Q: What does DFT-r2SCAN give for cubic Ni₂TiSb in Fm3̄m, no. 225?
A: The theoretical density is 8.51 g/cm3, the E_hull (compound itself excluded from the hull) is 197 meV/atom, the cohesive energy per atom is 4.49 eV per atom and the N(E_F) is 0.46 per eV per atom.

Q: What does DFT-r2SCAN give for tetragonal gallium arsenate in I4̄, no. 82?
A: The theoretical density is 3.57 g/cm3, the E_hull (compound itself excluded from the hull) is 14 meV/atom and the cohesive energy per atom is 4.43 eV per atom.
In the lab, GaAsO4 (hexagonal, P3121) shows a density of 4.2 g/cm³.

Task: estimate the optB86b-vdW result for orthorhombic gallium trichloride in Cmce, no. 64.
Answer: theoretical density 2.71 g/cm3 and E_hull (compound itself excluded from the hull) -203 meV/atom
Measurements on GaCl3 (triclinic, P-1) find a density of 2.47 g/cm³.

Q: What does r2SCAN+rVV10 give for monoclinic K₂TiSeS₂ in C2/c, no. 15?
A: The theoretical density is 2.67 g/cm3, the E_hull (compound itself excluded from the hull) is 60 meV/atom and the cohesive energy per atom is 4.11 eV per atom.